Calculated properties

Formula, Case, Theory, Remark, LTC at 300 K with the defect modelled solely by its mass difference ΔM [W/m·K]
zinc-blende carborundum, "In_Si, charge -1, no free-carrier scattering, 1e20 defects/cm³", r2SCAN + T-matrix and Boltzmann transport, this method missed its lab check on dopants that give free carriers; may not be converged in the phonon mesh, 213